crystal	case	functional	remark	result
slab model of the orthorhombic Pca21 ZrO2 (011) surface (free-standing, 8 cation layers)	polar axis c, with 3 × (O added as a peroxide) on each face per 38 Å² cell	r²SCAN+rVV10	the same calculation in HSE06 missed its lab check; the k-mesh can miss a band edge	ionization energy from the bulk VBM at the positive polar surface 7.95 eV; bulk-based ionization potential (IP) of the negative polar face 8.77 eV
antipolar Pbca Hf0.5Zr0.5O2 (100) slab in vacuum (6 cation layers)	indexed on a 10.0 × 5.2 × 5.1 Å cell, Hf and Zr in alternate planes, with 4 H2O taken up on each face per 27 Å² cell	r²SCAN+rVV10	not checked against measurements; some molecules are loosely bound and turn easily; sensitive to the arrangement of H; the k-mesh can miss a band edge	ionisation energy (mean of both faces) 7.75 eV; χ (mean of both faces) 3.34 eV; theoretical VBM–CBM gap (counting any surface states) 4.40 eV
antipolar Pbca HfO2 (001) slab in vacuum (6 cation layers)	indexed on a 10.0 × 5.2 × 5.0 Å cell, with 2 × (O replaced by NH) on each face per 52 Å² cell	r²SCAN+rVV10	the same calculation in HSE06 missed its lab check; sensitive to the arrangement of H; the k-mesh can miss a band edge	E_vac − E_VBM(bulk) averaged over both surfaces 6.83 eV